Computed values

Crystal & Space group & Functional & Result \\
\hline
orthorhombic Cu$_{2}$BSe$_{3}$ & Cmc2$_{1}$ & r2SCAN & n(Cu 3d) per atom summed over filled states 9.7; occupied Cu 3d band center relative to the Fermi level -2.24 eV; n(B 2p) per atom summed over filled states 2.3; n(Se 4p) per atom summed over filled states 4.5; occupied Se 4p band center relative to the Fermi level -3.69 eV \\
C9H3DyO6 & P4322 & r2SCAN+rVV10 & n(O 2p) per atom summed over filled states 4.7; occupied O 2p band centre relative to the VBM -2.74 eV \\
trigonal Rb$_{6}$Hg$_{3}$F$_{14}$ & P3 & r2SCAN & n(Rb 4p) per atom summed over filled states 6.0; occupied Rb 4p band centre relative to the VBM -7.37 eV; n(Hg 5d) per atom summed over filled states 9.7; occupied Hg 5d band centre relative to the VBM -4.24 eV; n(F 2p) per atom summed over filled states 5.7; occupied F 2p band centre relative to the VBM -1.62 eV \\
LaCo2Zn & R3m & r2SCAN & n(Zn 3d) per atom summed over filled states 9.9; occupied Zn 3d band center relative to the Fermi level -7.46 eV \\
K2Sn2O3 & I213 & r2SCAN & n(K 3p) per atom summed over filled states 6.0; occupied K 3p band centre relative to the VBM -14.21 eV; n(Sn 5s) per atom summed over filled states 1.4; occupied Sn 5s band centre relative to the VBM -5.48 eV; n(Sn 5p) per atom summed over filled states 1.4; occupied Sn 5p band centre relative to the VBM -3.60 eV \\
monoclinic plutonium tribromide (PuBr$_{3}$) & C2/m & r2SCAN+rVV10 & n(Pu 6d) per atom summed over filled states 1.9; n(Pu 5f) per atom summed over filled states 5.2; occupied Pu 5f band centre relative to the VBM -0.91 eV; n(Br 4p) per atom summed over filled states 5.2; occupied Br 4p band centre relative to the VBM -2.95 eV \\
monoclinic Ba$_{5}$Pt$_{2}$O$_{9}$(O$_{2}$) & C2/c & r2SCAN & n(Ba 5p) per atom summed over filled states 5.9; occupied Ba 5p band centre relative to the VBM -11.42 eV; n(Pt 5d) per atom summed over filled states 7.4; occupied Pt 5d band centre relative to the VBM -4.50 eV; n(O 2p) per atom summed over filled states 5.0; occupied O 2p band centre relative to the VBM -2.78 eV \\
BiAuBr6 & P-1 & r2SCAN+rVV10 & n(Bi 6s) per atom summed over filled states 2.0; occupied Bi 6s band centre relative to the VBM -9.54 eV; n(Bi 6p) per atom summed over filled states 2.0; n(Au 5d) per atom summed over filled states 9.2; occupied Au 5d band centre relative to the VBM -3.86 eV; n(Br 4p) per atom summed over filled states 5.3 \\
triclinic Na$_{2}$CeNpCl$_{8}$ & P$\bar{1}$ & r2SCAN+U & n(Ce 5d) per atom summed over filled states 1.5; n(Ce 4f) per atom summed over filled states 1.2; occupied Ce 4f band centre relative to the VBM -0.33 eV; n(Np 6d) per atom summed over filled states 1.6; n(Np 5f) per atom summed over filled states 4.2; occupied Np 5f band centre relative to the VBM -0.32 eV \\
rhombohedral As$_{8}$Te$_{9}$ & R$\bar{3}$m & r2SCAN+rVV10 & n(As 4s) per atom summed over filled states 1.9; occupied As 4s band center relative to the Fermi level -11.13 eV; n(As 4p) per atom summed over filled states 3.1; occupied As 4p band center relative to the Fermi level -4.38 eV; n(Te 5s) per atom summed over filled states 1.9; occupied Te 5s band center relative to the Fermi level -11.57 eV \\
Ba2Pd6ZnGa & C2/m & r2SCAN & n(Ga 4s) per atom summed over filled states 1.3; occupied Ga 4s band center relative to the Fermi level -6.59 eV; n(Ga 4p) per atom summed over filled states 2.2; occupied Ga 4p band center relative to the Fermi level -2.78 eV \\
monoclinic Tl$_{3}$O(OH) & C2/m & r2SCAN+rVV10 & n(Tl 6s) per atom summed over filled states 1.6; occupied Tl 6s band centre relative to the VBM -4.19 eV; n(Tl 6p) per atom summed over filled states 0.9; occupied Tl 6p band centre relative to the VBM -2.94 eV; n(O 2p) per atom summed over filled states 4.9; occupied O 2p band centre relative to the VBM -3.05 eV \\
Pd4GaSn2 & P1 & r2SCAN & n(Sn 5s) per atom summed over filled states 1.4; occupied Sn 5s band center relative to the Fermi level -7.86 eV; n(Sn 5p) per atom summed over filled states 2.5; occupied Sn 5p band center relative to the Fermi level -3.85 eV \\
Pb2LaSbO6 & R-3 & r2SCAN & n(O 2p) per atom summed over filled states 4.9; occupied O 2p band centre relative to the VBM -2.05 eV \\
cubic MgHfNiPt & F$\bar{4}$3m & r2SCAN & n(Hf 5d) per atom summed over filled states 3.3; occupied Hf 5d band center relative to the Fermi level -2.98 eV; n(Ni 3d) per atom summed over filled states 8.9; occupied Ni 3d band center relative to the Fermi level -1.95 eV; n(Pt 5d) per atom summed over filled states 9.0; occupied Pt 5d band center relative to the Fermi level -4.20 eV \\
half-Heusler ScNiSb & F-43m & r2SCAN & n(Sc 3d) per atom summed over filled states 2.0; occupied Sc 3d band centre relative to the VBM -2.37 eV; n(Ni 3d) per atom summed over filled states 8.9; occupied Ni 3d band centre relative to the VBM -2.18 eV; n(Sb 5s) per atom summed over filled states 1.6; occupied Sb 5s band centre relative to the VBM -10.25 eV \\